We ran r2SCAN ΔSCF on HSE06 geometries on a Si atom (bonded to 2 O at 1.65 to 1.67 Å and 2 Si at 2.33 to 2.45 Å; 4.3 Å from the defect's centre; 0.4 Å into the amorphous SiO2 from the interface) at interstitial H (charge -1; 3.1 Å into the Si from the interface) in a stack of Si(001) with an overlayer of SiO2 (model 2) (remark: atoms' shifts narrowly missed their lab check; one small model of the interface; the frozen core made Si's shifts 12% too large in test molecules; includes this model's interface dipole) and found that its binding-energy shift of the Si 2p photoemission line from its mean position in the defect-free Si interior is 1.58 eV.